{"formula": "SnCl4 adsorbed on β-Si3N4(0001) with 6.0 NH2 and 6.0 NH per nm²", "case": "coverage 0.67 per nm², intact", "xc": "r2SCAN+rVV10", "net QTAIM charge of the adsorbate [e]": -0.25, "E_vac(after adsorption) − E_vac(before adsorption) [eV]": 1.44}
{"formula": "F(ads) on bare IrO2(110), atomic adsorption", "case": "0.83/nm² coverage", "xc": "r2SCAN+rVV10", "remark": "the thin slab distorts", "net QTAIM charge of the adsorbate [e]": -0.58, "ΔΦ [eV]": 0.45, "absolute net spin population of the adsorbate from Hirshfeld analysis [Bohr magnetons]": 0.00}
{"formula": "atomic H adsorbed on Ru(0001) precovered with 0.6 cymene per nm²", "case": "1.59 nm² cell, cymene: p-cymene", "xc": "rev-vdW-DF2", "net atoms-in-molecules (AIM) charge of the adsorbate [e]": -0.26, "Δφ on adsorption [eV]": 0.01, "ω_max of the adsorbate (harmonic) [cm^-1]": 1081}
{"formula": "WF6 on fluorinated bixbyite In2O3(111) (3.4 bridging F/nm²)", "case": "molecularly adsorbed at 0.56 per nm²", "xc": "r2SCAN+rVV10", "remark": "at best metastable, as a reacted form is lower in r2SCAN+rVV10; a bond of the surface opens", "net QTAIM charge of the adsorbate [e]": -0.39, "E_vac(after adsorption) − E_vac(before adsorption) [eV]": 0.58}
{"formula": "EtSH adsorbed on Co(0001), with a full layer of H in fcc hollows", "case": "molecularly adsorbed at 1.19 per nm²", "xc": "r2SCAN+rVV10", "net QTAIM charge of the adsorbate [e]": 0.01, "ΔΦ [eV]": -0.02, "absolute net spin population of the adsorbate from Hirshfeld analysis [Bohr magnetons]": 0.01}
{"formula": "AlBrI adspecies on the Al termination of Al3Ta(110)", "xc": "rev-vdW-DF2", "net atoms-in-molecules (AIM) charge of the adsorbate [e]": -0.43, "Δφ on adsorption at 1.4 nm² per adsorbate [eV]": 0.17, "ω_max of the adsorbate (harmonic) [cm^-1]": 351}
{"formula": "phenol adsorbed on α-cristobalite SiO2(101) with 2.4 OSiMe3 and 2.4 OH per nm²", "case": "coverage 0.61 per nm², intact", "xc": "r2SCAN+rVV10", "remark": "distant slab atoms move, so it may depend on the cell's size; one of several forms of this termination", "net QTAIM charge of the adsorbate [e]": 0.01, "E_vac(after adsorption) − E_vac(before adsorption) [eV]": -0.01}
{"formula": "H/Mo3Si(110) (adatom, Si-terminated surface, preadsorbed Br at 7.4 nm⁻²)", "case": "lateral cell area: 1.35 nm²", "xc": "rev-vdW-DF2", "net atoms-in-molecules (AIM) charge of the adsorbate [e]": -0.36, "Δφ on adsorption [eV]": -0.05, "ω_max of the adsorbate (harmonic) [cm^-1]": 1196}
{"formula": "cyclo[CCCHCHCH] adsorbed on Mo/Si-terminated tetragonal MoSi2(110)", "xc": "rev-vdW-DF2", "net atoms-in-molecules (AIM) charge of the adsorbate [e]": -1.73, "Δφ on adsorption at 1.25 nm² per adsorbate [eV]": -0.34, "ω_max of the adsorbate (harmonic) [cm^-1]": 3125}
{"formula": "atomic C adsorbed on Sc/Si-terminated ScSi(010) (axes c < a < b)", "xc": "rev-vdW-DF2", "net atoms-in-molecules (AIM) charge of the adsorbate [e]": -2.37, "Δφ on adsorption at 1.16 nm² per adsorbate [eV]": 0.02, "ω_max of the adsorbate (harmonic) [cm^-1]": 714}
{"formula": "MoO* on Mo(321)", "xc": "rev-vdW-DF2", "net atoms-in-molecules (AIM) charge of the adsorbate [e]": -0.81, "Δφ on adsorption at 1.11 nm² per adsorbate [eV]": 0.05, "ω_max of the adsorbate (harmonic) [cm^-1]": 495}
{"formula": "pyridine adsorbed on bare α-MoO3(010)", "case": "molecularly adsorbed at 0.77 per nm²", "xc": "r2SCAN+rVV10", "net QTAIM charge of the adsorbate [e]": 0.04, "E_vac(after adsorption) − E_vac(before adsorption) [eV]": -0.70}
{"formula": "Al(acac)(CH3) adsorbed on Al/Ni-terminated NiAl(110)", "case": "acac: acetylacetonate", "xc": "rev-vdW-DF2", "net atoms-in-molecules (AIM) charge of the adsorbate [e]": 0.50, "Δφ on adsorption at 0.94 nm² per adsorbate [eV]": -0.84, "ω_max of the adsorbate (harmonic) [cm^-1]": 3114}
{"formula": "Hf(N(CH3)2)Cp adsorbed on Si-terminated HfSi(210) (axes b < c < a)", "xc": "rev-vdW-DF2", "net atoms-in-molecules (AIM) charge of the adsorbate [e]": 0.25, "Δφ on adsorption at 1.07 nm² per adsorbate [eV]": -0.92, "ω_max of the adsorbate (harmonic) [cm^-1]": 3149}
{"formula": "TiCl4 adsorbed on GaAs(100)-(2×2), ending in As-S pairs", "case": "molecularly adsorbed at 0.78 per nm²", "xc": "r2SCAN+rVV10", "net QTAIM charge of the adsorbate [e]": -0.18, "E_vac(after adsorption) − E_vac(before adsorption) [eV]": 0.54}
{"formula": "SiBrI adsorbed on Si-terminated tetragonal WSi2(112)", "xc": "rev-vdW-DF2", "net atoms-in-molecules (AIM) charge of the adsorbate [e]": -0.12, "Δφ on adsorption at 1.24 nm² per adsorbate [eV]": 0.24, "ω_max of the adsorbate (harmonic) [cm^-1]": 427}
{"formula": "MoF6 adsorbed on fluorinated wurtzite ZnO(10-10), with 11.9 F per nm²", "case": "coverage 0.75 per nm², intact", "xc": "r2SCAN+rVV10", "remark": "partly dissociated, with a bond stretched by over 18%; the surface is metastable, as it has a lower form; at best metastable, as a reacted form is lower in r2SCAN+rVV10; a bond of the surface opens", "net QTAIM charge of the adsorbate [e]": -0.85, "E_vac(after adsorption) − E_vac(before adsorption) [eV]": -0.04}
{"formula": "MeCHO adsorbed on Si(100)-(2×1), with one Cl on each dimer atom", "case": "molecularly adsorbed at 0.85 per nm²", "xc": "r2SCAN+rVV10", "remark": "at best metastable, as a reacted form is lower in r2SCAN+rVV10", "net QTAIM charge of the adsorbate [e]": 0.00, "E_vac(after adsorption) − E_vac(before adsorption) [eV]": 0.09}
{"formula": "OH adsorbed on O-precovered Ir(111) with 9.7 O atoms per nm²", "case": "lateral cell area: 1.03 nm²", "xc": "rev-vdW-DF2", "remark": "the layer rearranges into a higher form than its reference, and a lower one may exist; the search may have missed a lower arrangement of the layer", "net atoms-in-molecules (AIM) charge of the adsorbate [e]": -0.36, "Δφ on adsorption [eV]": 0.03, "ω_max of the adsorbate (harmonic) [cm^-1]": 3585}
{"formula": "clean AlN(10-10) with adsorbed MoO2Cl2", "case": "molecularly adsorbed at 1.08 per nm²", "xc": "r2SCAN+rVV10", "remark": "partly dissociated, with a bond stretched by over 18%; at best metastable, as a reacted form is lower in r2SCAN+rVV10", "net QTAIM charge of the adsorbate [e]": -0.64, "E_vac(after adsorption) − E_vac(before adsorption) [eV]": 0.62}
{"formula": "acetone adsorbed on fluorinated monoclinic HfO2(-111), with 18.3 F per nm²", "case": "molecularly adsorbed at 0.76 per nm²", "xc": "r2SCAN+rVV10", "remark": "the surface is metastable, as it has a lower form; a bond of the surface opens", "net QTAIM charge of the adsorbate [e]": 0.12, "E_vac(after adsorption) − E_vac(before adsorption) [eV]": -0.99}
{"formula": "SiH3(NiPr2) adsorbed on hydroxylated bixbyite Y2O3(111), with 3.1 bridging OH per nm²", "case": "coverage 0.52 per nm², intact", "xc": "r2SCAN+rVV10", "net QTAIM charge of the adsorbate [e]": 0.01, "E_vac(after adsorption) − E_vac(before adsorption) [eV]": 0.34}
{"formula": "Fe(CO)5 on clean Cu(111)", "case": "molecularly adsorbed at 1.14 per nm²", "xc": "r2SCAN+rVV10", "remark": "at best metastable, as a reacted form is lower in r2SCAN+rVV10", "net QTAIM charge of the adsorbate [e]": -0.02, "ΔΦ [eV]": -0.61}
{"formula": "SiHF2 adsorbed on Si-terminated IrSi(011) (axes b < a < c)", "xc": "rev-vdW-DF2", "net atoms-in-molecules (AIM) charge of the adsorbate [e]": 0.50, "Δφ on adsorption at 1.57 nm² per adsorbate [eV]": 0.18, "ω_max of the adsorbate (harmonic) [cm^-1]": 1757}
{"formula": "CH4/H/Si0.5Ge0.5(100)-(2×1) with 1 ML H, i.e. one H per surface dimer atom", "case": "molecularly adsorbed at 0.82 per nm²", "xc": "r2SCAN+rVV10", "remark": "one random arrangement of the alloy", "net QTAIM charge of the adsorbate [e]": -0.01, "E_vac(after adsorption) − E_vac(before adsorption) [eV]": -0.04}
{"formula": "chemisorbed H atom on acac-modified Rh(111) (ligand density 1.3 nm⁻²)", "case": "1.57 nm² cell, acac: acetylacetonate", "xc": "rev-vdW-DF2", "net atoms-in-molecules (AIM) charge of the adsorbate [e]": -0.17, "Δφ on adsorption [eV]": 0.00, "ω_max of the adsorbate (harmonic) [cm^-1]": 1086}
{"formula": "atomic Br adsorbed on Al/Sc-terminated Al3Sc(111) precovered with 13.8 Al per nm²", "case": "1.16 nm² cell", "xc": "rev-vdW-DF2", "net atoms-in-molecules (AIM) charge of the adsorbate [e]": -0.80, "Δφ on adsorption [eV]": 0.12, "ω_max of the adsorbate (harmonic) [cm^-1]": 126}
{"formula": "GeH4 on TiN(111) capped by 1 ML O in the N lattice sites of the next layer", "case": "molecularly adsorbed at 1.08 per nm²", "xc": "r2SCAN+rVV10", "remark": "an idealized termination", "net QTAIM charge of the adsorbate [e]": 0.02, "ΔΦ [eV]": 0.01}
{"formula": "acetylacetone (enol) adsorbed on a free monolayer of WSe2", "case": "molecularly adsorbed at 0.66 per nm²", "xc": "r2SCAN+rVV10", "net QTAIM charge of the adsorbate [e]": -0.02, "E_vac(after adsorption) − E_vac(before adsorption) [eV]": -0.21}
{"formula": "RuH(PF3)4 adsorbed on Ru/Si-terminated CsCl-type RuSi(110)", "xc": "rev-vdW-DF2", "remark": "some starts fell apart, so it may be short-lived", "net atoms-in-molecules (AIM) charge of the adsorbate [e]": -0.15, "Δφ on adsorption at 1.7 nm² per adsorbate [eV]": -0.12, "ω_max of the adsorbate (harmonic) [cm^-1]": 1293}
{"formula": "ZrCp(NMe2)3 adsorbed on hydroxylated hexagonal La2O3(0001), with 10.0 OH per nm²", "case": "coverage 0.83 per nm², intact", "xc": "r2SCAN+rVV10", "remark": "one of several forms of this termination; the surface is metastable, as it has a lower form", "net QTAIM charge of the adsorbate [e]": -0.04, "E_vac(after adsorption) − E_vac(before adsorption) [eV]": 0.56}
{"formula": "Al(CH3CH(CH2)CH3)Br/Al3Ti(110) (Al termination)", "xc": "rev-vdW-DF2", "net atoms-in-molecules (AIM) charge of the adsorbate [e]": -0.55, "Δφ on adsorption at 1.4 nm² per adsorbate [eV]": 0.00, "ω_max of the adsorbate (harmonic) [cm^-1]": 3000}